DFT results

compound	space group	case	method	remark	result
intermetallic Ru$_{7}$Ni$_{3}$	P$\bar{6}$m2	Co$_{Ru}$ (site 2 of 4), 14.3% Co	WC	-	DOS near E$_{F}$ (about ±0.4 eV) 1.230 states/eV per atom; spin polarization around the Fermi energy -13.36 %; total magnetization of the cell 1.902 Bohr magnetons; largest local spin magnetic moment μ$_{spin}$ 0.954 Bohr magnetons
BiAlO3	Pcca	(001) surface, 4.9 Å film	SOGGA	-	CBM depth below vacuum 2.54 eV
CsCuCdSeS	C2/m	-	r²SCAN+rVV10	-	heat of formation -0.87 eV atom⁻¹
rock-salt NbC	Fm-3m	N substituting for C, 25% N	PBEsol	-	DOS near E$_{F}$ (about ±0.4 eV) 0.391 states/eV per atom
Y$_{4}$ScSb$_{5}$ (yttrium scandium antimonide)	-	(100)-oriented film, about 14 Å thick ({310} on the underlying cubic axes), with La for the outermost Y	HSE06	-	DOS near E$_{F}$ (about ±0.2 eV) 0.101 states/eV per atom
intermetallic CaMgCu	Pbcm	neutral Ar$_{i}$, 24-atom cell	r2SCAN	-	largest displacement magnitude among host-lattice atoms 0.663 Å
intermetallic Ta$_{2}$NbRu$_{3}$	P4/mmm	(110)-oriented surface, 6.4 Å film	PBEsol	-	surface energy per unit area 2.59 J m-2
TaNi$_{7}$As$_{2}$ (tantalum nickel arsenide)	I4/mmm	neutral Ta$_{Ni}$ (12-fold site), 50-atom cell, from the pure elements	r2SCAN	-	energy of formation 1.11 eV
Ag$_{2}$PbSnCl$_{6}$ (silver lead tin chloride)	R3	neutral V$_{Cl}$ (site 1 of 2), 30-atom cell, from the pure elements	r2SCAN	-	energy of formation 3.08 eV
Hg$_{3}$Zn$_{4}$Te$_{7}$ (mercury zinc telluride)	Cm	-	PBEsol	-	heat of formation -0.28 eV atom⁻¹
CaY3Zr2N6	C2/m	neutral N vacancy (next to 2 Ca, 3 Y and 1 Zr), 36-atom cell, from the pure elements	PBEsol	-	energy of formation 3.38 eV
Cu2CdSiS4	Pmn21	Nb substituting for Cd, 1 in 4	PET-OMat-S (machine-learned potential)	-	substitutional energy 1.58 eV
Cd$_{3}$Ga$_{2}$GeO$_{8}$	Cm	neutral V$_{O}$ (site 7 of 8), 28-atom cell	RS-DDH	-	calculated widest band gap in the vicinity of the Fermi level 1.779 eV; calculated ε(lowest unoccupied) − ε(highest occupied) 1.779 eV
WTi$_{2}$O$_{6}$ (tungsten titanium oxide)	P$\bar{3}$1m	-	LDA	-	DOS near E$_{F}$ (about ±0.2 eV) 0.659 states/eV per atom; spin polarization around the Fermi energy 18.72 %; largest local spin magnetic moment μ$_{spin}$ 0.517 Bohr magnetons
A15 Mo3Si	Pm-3n	Ca substituting for Mo, 1 in 24	r2SCAN	-	substitutional energy 2.91 eV
antiperovskite Yb$_{3}$SnO	Pm$\bar{3}$m	-	BEEF-vdW	-	DOS near E$_{F}$ (about ±0.4 eV) 0.067 states/eV per atom
InGaSeTe	P3m1	-	r²SCAN+D3(BJ)-ATM	-	hole conductivity effective mass (directional harmonic mean) 0.280 m_0
intermetallic Zr$_{4}$PtGa	I422	-	r2SCAN	-	DOS near E$_{F}$ (about ±0.4 eV) 1.004 states/eV per atom
CrNiP (chromium nickel phosphide)	Pnma	(010)-oriented surface, 3.5 Å film	r2SCAN	not the ground state; doubtful	surface energy per unit area 1.88 J m-2
Ag2Cu4AsPS8	Pm	-	r2SCAN	-	hole conductivity effective mass (directional harmonic mean) 0.752 m_0; median energy of optical transitions 4.154 eV; mixing energy relative to AgCu$_{2}$PS$_{4}$ and AgCu$_{2}$AsS$_{4}$ in the Pmn21 structure 1.693 meV/atom
SrCaMg	P-1	-	r2SCAN	-	DOS near E$_{F}$ (about ±0.4 eV) 1.029 states/eV per atom
intermetallic Au$_{3}$Cu	R$\bar{3}$m	(11$\bar{2}$0)-oriented surface, 5.7 Å film	LDA	doubtful: it includes the strain energy of another functional's geometry	surface energy per unit area 1.86 J m-2
CrNi5	P-62m	Al substituting for Ni (next to 3 Cr and 9 Ni), 1 in 30	PBEsol	-	DOS near E$_{F}$ (about ±0.4 eV) 1.490 states/eV per atom; total magnetization of the cell 0.001 Bohr magnetons; largest local spin magnetic moment μ$_{spin}$ 0.000 Bohr magnetons
Mg$_{2}$Ge (magnesium germanide)	P$\bar{6}$2m	(10$\bar{1}$0)-oriented surface, 6.2 Å film	r2SCAN	-	work function Φ 3.96 eV
intermetallic Ni$_{6}$GaAl$_{5}$	Cmmm	(010)-oriented surface, 18.3 Å film	r2SCAN	-	DOS near E$_{F}$ (about ±0.2 eV) 0.441 states/eV per atom
CaTaNO2	Pmc21	-	LDA	doubtful: it includes the strain energy of another functional's geometry	heat of formation -2.78 eV atom⁻¹
BaTa$_{2}$Se$_{3}$S$_{3}$	Cm	-	PBEsol	-	cell volume per atom 27.3 Å³ per atom
intermetallic CaAuBi	Cmc2$_{1}$	Pb$_{Au}$, 1 in 8	optPBE-vdW	doubtful: it includes the strain energy of another functional's geometry	substitutional energy 1.82 eV
BaSrTl$_{2}$I$_{6}$ (barium strontium thallium iodide)	R3	neutral V$_{I}$ (site 1 of 2), 30-atom cell	HSE06	-	calculated widest band gap in the vicinity of the Fermi level 2.582 eV; calculated ε(lowest unoccupied) − ε(highest occupied) 0.813 eV; total magnetization of the cell 1 Bohr magnetons; largest local spin magnetic moment μ$_{spin}$ 0.177 Bohr magnetons
Mo6SnSe8	R-3	neutral Mo vacancy, 30-atom cell, from the pure elements	HSE06	doubtful: it includes the strain energy of another functional's geometry	energy of formation 2.26 eV
anti-Ruddlesden-Popper Sr4Sb2O	I4/mmm	-	PBEsol	-	hole conductivity effective mass (directional harmonic mean) 0.260 m_0
intermetallic Ir$_{2}$Ni$_{5}$Ga	Fmmm	(110)-oriented surface, 4.2 Å film	HSE06	-	DOS near E$_{F}$ (about ±0.2 eV) 0.348 states/eV per atom; spin polarization around the Fermi energy -19.80 %; largest local spin magnetic moment μ$_{spin}$ 1.074 Bohr magnetons